Computed values

Pt
functional: DFT-PBEsol
electronic density of states near the Fermi level (within about 0.2 eV): 1.766 states/eV per atom
Fermi velocity averaged over the Fermi surface: 4.373 10⁵ m/s
Hill shear modulus: 65.92 GPa
VRH Young's modulus: 183.9 GPa
elastic tensor component C11: 360.5 GPa
elastic tensor component C12: 255.7 GPa
experiment: shear modulus 64 GPa (approximate, sample dependent), Young's modulus 170 GPa (fcc), C11 347 GPa (fcc), C12 250.7 GPa (single crystal, 300 K)

Co3Ag3Sn2 (R3m)
functional: DFT-PBE
electronic density of states near the Fermi level (within about 0.2 eV): 0.863 states/eV per atom
spin polarization ratio near the Fermi energy: -51.81 %
maximum spin magnetic moment on a single atom: 1.734 μ_B

ζ′-Au₅Sn
functional: r²SCAN+D3(BJ)
electronic density of states near the Fermi level (within about 0.2 eV): 0.264 states/eV per atom

hexagonal TaNbVN₃ (P-6), -4.5% biaxial strain in the (0001) plane, other dimensions held
functional: DFT-PBE
remark: doubtful: the k-mesh, or the interpolation on it, may be too coarse
electronic density of states near the Fermi level (within about 0.2 eV): 0.196 states/eV per atom

hexagonal NbMoIr₆ (P-6m2), at 2.5 GPa
functional: DFT (LDA)
electronic density of states near the Fermi level (within about 0.2 eV): 0.466 states/eV per atom

tetragonal Sr₂RuSnO₆ (I4/m)
functional: RPBE
electronic density of states near the Fermi level (within about 0.2 eV): 0.421 states/eV per atom
spin polarization ratio near the Fermi energy: -98.01 %
maximum spin magnetic moment on a single atom: 1.400 μ_B

tetragonal KLaCr₂O₆ (P4/mmm), at 8 GPa
functional: DFT (LDA)
electronic density of states near the Fermi level (within about 0.2 eV): 0.515 states/eV per atom
spin polarization ratio near the Fermi energy: 95.48 %
maximum spin magnetic moment on a single atom: 1.970 μ_B

RhCo (Pm-3m)
functional: DFT-PBE
electronic density of states near the Fermi level (within about 0.2 eV): 1.422 states/eV per atom
Fermi velocity averaged over the Fermi surface: 3.128 10⁵ m/s
spin polarization ratio near the Fermi energy: -76.71 %
maximum spin magnetic moment on a single atom: 2.152 μ_B

rhombohedral HfTaCSi (R3m)
functional: DFT-PBEsol
electronic density of states near the Fermi level (within about 0.2 eV): 0.558 states/eV per atom
Fermi velocity averaged over the Fermi surface: 4.563 10⁵ m/s

CuNiAuZn (F-43m)
functional: DFT-PBEsol
electronic density of states near the Fermi level (within about 0.2 eV): 0.443 states/eV per atom
Fermi velocity averaged over the Fermi surface: 7.475 10⁵ m/s

TaWS₂Se₂, free-standing 2D crystal
functional: DFT (r2SCAN)
electronic density of states near the Fermi level (within about 0.2 eV): 0.430 states/eV per atom

tetragonal SrMnSi₂ (I4/mmm)
functional: DFT-PBE
electronic density of states near the Fermi level (within about 0.2 eV): 0.624 states/eV per atom
spin polarization ratio near the Fermi energy: -27.13 %
maximum spin magnetic moment on a single atom: 2.192 μ_B

orthorhombic Mn₂FeCo (Pmm2)
functional: SCAN
remark: doubtful
electronic density of states near the Fermi level (within about 0.2 eV): 1.103 states/eV per atom
Fermi velocity averaged over the Fermi surface: 2.785 10⁵ m/s

tetragonal Cd₂HfSnO₆ (P4/mmm)
functional: DFT-PBE
remark: doubtful
electronic density of states near the Fermi level (within about 0.2 eV): 0.059 states/eV per atom

tetragonal CdTiO₂Se (P4/mmm), on the lattice of CdTiO2S
functional: DFT (r2SCAN)
electronic density of states near the Fermi level (within about 0.2 eV): 0.104 states/eV per atom

tetragonal Fe₃Ag₃Sb₂ (P4mm)
functional: DFT (r2SCAN)
electronic density of states near the Fermi level (within about 0.2 eV): 0.444 states/eV per atom
spin polarization ratio near the Fermi energy: -37.42 %
maximum spin magnetic moment on a single atom: 2.796 μ_B

TaNiAl2 (I4/mmm), at 4.5 GPa
functional: LDA (VWN)
electronic density of states near the Fermi level (within about 0.2 eV): 0.772 states/eV per atom
Fermi velocity averaged over the Fermi surface: 2.787 10⁵ m/s

cubic PdTi (Pm-3m), on the lattice of CoTi
functional: DFT-PBE
electronic density of states near the Fermi level (within about 0.2 eV): 1.345 states/eV per atom
Fermi velocity averaged over the Fermi surface: 4.191 10⁵ m/s
elastic tensor component C11: 255.2 GPa
elastic tensor component C12: 358.6 GPa
elastic tensor component C44: 90.60 GPa

tetragonal In₂AsF (P4/nmm)
functional: PBE+D3
electronic density of states near the Fermi level (within about 0.2 eV): 0.298 states/eV per atom

CsCl-type RhMg
functional: DFT-PBE
electronic density of states near the Fermi level (within about 0.2 eV): 0.626 states/eV per atom
Fermi velocity averaged over the Fermi surface: 5.975 10⁵ m/s
orientationally averaged unscreened plasma frequency: 6.810 eV
direction-averaged resistivity scaling figure of merit (ρ0λ): 7.900 10⁻¹⁶ Ω m²

monoclinic FeCo₄ (C2/m), +3% uniaxial strain along [100], other dimensions held
functional: optB88-vdW
electronic density of states near the Fermi level (within about 0.2 eV): 1.034 states/eV per atom
spin polarization ratio near the Fermi energy: -68.13 %
maximum spin magnetic moment on a single atom: 2.574 μ_B

monoclinic Pt₃PdGeSi₃ (Pm)
functional: DFT-PBEsol
electronic density of states near the Fermi level (within about 0.2 eV): 0.237 states/eV per atom

orthorhombic PtIrAlAs (Pmn2₁), on the lattice of PtNiAlAs
functional: DFT-PBEsol
electronic density of states near the Fermi level (within about 0.2 eV): 0.266 states/eV per atom

MoCrAl (I4mm)
functional: optB88-vdW
electronic density of states near the Fermi level (within about 0.2 eV): 0.882 states/eV per atom
Fermi velocity averaged over the Fermi surface: 2.822 10⁵ m/s